[PET-MAD-S 1.6+D3(BJ) (machine-learned potential)] Be2Zn3CdSe3STe2 (P1): shear modulus (Hill average) = 31.21 GPa, Young's modulus (Hill average) = 80.00 GPa, highest zone-centre vibration of the computed cell = 508.1 cm⁻¹, energy of mixing from Be2Zn3CdSe4Te2 and Be2Zn3CdS4Te2 in the P1 structure = 2.199 meV/atom, Poisson's ratio (Hill average) = 0.281, longitudinal speed of sound in a polycrystal = 4.421 km/s
[MACE-MPA-0 (machine-learned potential)] Pd2Pt3Ag4 (#42): shear modulus (Hill average) = 43.50 GPa, Young's modulus (Hill average) = 117.8 GPa, highest zone-centre vibration of the computed cell = 162.5 cm⁻¹, energy of mixing from Pd5Ag4 and Pt5Ag4 in the I4/mmm structure = 2.760 meV/atom, Poisson's ratio (Hill average) = 0.355, longitudinal speed of sound in a polycrystal = 3.741 km/s
[PET-OMat-S (machine-learned potential)] Ba3Bi2 (#148): shear modulus (Hill average) = 12.43 GPa, Young's modulus (Hill average) = 31.39 GPa, elastic constant C11 = 42.64 GPa, elastic constant C12 = 18.54 GPa, elastic constant C13 = 11.69 GPa, elastic constant C33 = 32.86 GPa
[PET-OMat-S (machine-learned potential)] CaYCu2Ge2 (#164): shear modulus (Hill average) = 39.43 GPa, Young's modulus (Hill average) = 98.66 GPa, elastic constant C11 = 150.7 GPa, elastic constant C12 = 45.22 GPa, elastic constant C13 = 46.98 GPa, elastic constant C33 = 65.18 GPa